boundary diffusion of Th along the commensurate (coincidence) Ir(111)/3C-SiC(111) interface, Si termination, 4:3 supercell match, relative rotation 30°, with the strain (1.9% and 1.9%) applied to SiC | RPBE (remark: the same calculation in r2SCAN missed its lab check; an idealized interface) | energy of the substitutional Th above the most stable state of Th there 0.00 eV | energy of the pair of substitutional Th and a vacancy on Ir sites above the most stable state of Th there 0.36 eV